Calculated properties

isolated bromine adatom on an unsupported 2H-MoTe2 monolayer by r²SCAN+rVV10 (remark: such values missed their lab check) => ε(+/0) − E_v 0.11 eV, E_c − ε(+/0) 1.07 eV, (+1/0) transition level referenced to vacuum -4.97 eV, ε(0/-) − E_v 0.50 eV, E_c − ε(0/-) 0.67 eV, (0/-1) transition level referenced to vacuum -4.57 eV
alpha-quartz GeO2, Al(Ge)–N(O) pair, minimum-energy configuration at every charge state by HSE06 (remark: the pair may not be bound; not checked against measurements) => ε(0/-) − E_v 3.00 eV, pressure coefficient of the (0/-1) transition level relative to the valence band maximum -23 meV/GPa, pressure coefficient of the (0/-1) transition level relative to the conduction band, as depth below the CBM 79 meV/GPa